When a Si atom (in Cl4Si2; bonded to 3 Cl and Si) of the adsorbed product of the step O-H* + O-Si(SiCl3)Cl2* → (O)2Si(SiCl3)Cl* + HCl (earlier: Si2Cl6 binds at O-H and loses Cl as HCl; SiCl3 = trichlorosilyl) on Si(100)-(2×1) slab with one OH at the same end of every dimer in a row and one H at the opposite end (θ = 0.85 nm⁻²) is calculated with HSE06 ΔSCF on r²SCAN+rVV10 geometries (remark: its lab check passed, but had no case like this; the surface is metastable, as it has a lower form; the product may have lower forms), the Si 2p3/2 core-level binding energy (CLBE, from the surface's pre-adsorption vacuum level, aligned to one measured peak) is 107.53 eV and the Si 2p3/2 chemical shift referenced to the substrate's own Si 2p3/2 line is 3.85 eV.